Simulation summary

Crystal	Symmetry	System	Functional	Calculated energy gap [eV]
Cs2CdS2O6	No. 166	at 6 GPa	DFT-LDA	3.68
ordered Ba0.5Ca0.5FCl	No. 166	at 4 GPa	GLLB-SC	7.29
ordered Si0.0625Ge0.9375	No. 156	ε_biax = +1% in the (0001) plane	rVV10	0.00
HfZrN	No. 65	at 16 GPa	DFT (PBEsol)	0.00